First-principles data

Within HSE06, an interstitial hydrogen atom (H_{i}) in AlZn2AgTe4 (I-42m) is found to have a (+/−) defect level above the top of the valence band of 0.97 eV and a (+/−) defect level below the bottom of the conduction band of 1.11 eV.
A (001) slab of C10H8N14Zn (P-1) (H-terminated, with N beneath, from the bulk band edges) was studied in HSE06, where its IP equals 5.97 eV.
The (100) surface of MnFeAl4 (P4/mmm) (ending in FeAl2 over MnAl2) was studied in r²SCAN, where its work function Φ equals 4.16 eV.
A configurationally random alloy of Pd1−xAgx (x = 0.508) (Fm-3m) was studied in r²SCAN, where its average NN distance d(Pd–Pd) equals 2.81 Å, its mean Pd–Ag NN distance equals 2.83 Å and its average NN distance d(Ag–Ag) equals 2.85 Å.
An interstitial hydrogen atom (H_{i}) in GaP was studied in HSE06 (remark: shallow levels aren't counted), where its most positive stable net charge equals 1 e and its lowest charge at which the defect is stable equals -1 e.
A (100) slab of orthorhombic BaF2 (Pnma) (F-terminated, with F and 2 Ba beneath, from the bulk band edges) was studied in HSE06, where its IP equals 8.90 eV.
cubic TiSrO3 (Pm-3m) was studied in r²SCAN, where its d_NN(Ti–O) equals 1.95 Å and its d_NN(Sr–O) equals 2.76 Å.
Within r²SCAN, a (100) slab of PrLiGe2 (Pnma) (Li-terminated, with Pr beneath) is found to have a mean tensile surface stress (τ_11 + τ_22)/2 of 0.2 N/m.
Sb on La's site in Ba2LaSbO6 (R-3) (in the growth that favours it most) was studied in r2SCAN with HSE06 band edges, where its E_form (E_F at midgap) equals 0.68 eV.
Within r²SCAN, a dilute solid solution of vanadium in Ir (remark: it replaces Ir) is found to have a heat of solution with respect to the pure elemental solute of -2.07 eV, a solution enthalpy at the solid solubility limit of 0.14 eV and a volume change of the host lattice of -1.5 Å³ per solute atom.
Within HSE06, an interstitial hydrogen atom (H_{i}) in Mg3BN3 (P6_3/mmc) is found to have a (+/−) defect level above the top of the valence band of 2.18 eV and a (+/−) defect level below the bottom of the conduction band of 0.36 eV.
Within r²SCAN, a neutral vacancy on the tungsten sublattice (V_{W}) in WO3 (P-42_1m) (W-rich conditions) is found to have a defect formation energy of 13.82 eV.
A (11-1) slab of Na4P4O8N4H4·2H2O (C2/c) (terminated by H (out of PONH3), with OH (out of NaO2NH2), H (out of NaO2H), O, NaO2 (out of NaO2H), NaONH (out of NaO2NH2), PH, Na, PONH2 (out of PONH3) and NaPO beneath, from the bulk band edges) was studied in r²SCAN, where its IP equals 6.03 eV.
The nitrogen-germanium pair (N_{i}–Ge_{Al}) in AlN was studied in r²SCAN, where its metastable (0/−) defect level above the top of the valence band equals 4.16 eV and its metastable (−/2−) defect level above the top of the valence band equals 3.64 eV.
Within r2SCAN with HSE06 band edges, a tin-for-antimony substitution (Sn_{Sb}) in BiAg2SbSe4 (Imma) (optimal growth conditions for forming the defect) is found to have an E_form (E_F at midgap) of 0.08 eV.
A (101) slab of Ni2BiSr5O10 (I4/mmm) (Sr-terminated, with O beneath) was studied in r²SCAN, where its work function Φ equals 4.22 eV.